DFT (PBE) gives the (100) surface of Ag3Sn [Pmmn] (4.7 Å film) a N(E) within ~0.2 eV of EF of 0.488 states/eV per atom.